Simulation summary

Compound	Method	Remark	E_a (diffusion, incl. any defect formation) [eV]
argon volume diffusion in crystalline fcc rhodium	DFT-PBEsol	the same calculation in r2SCAN missed its lab check	3.10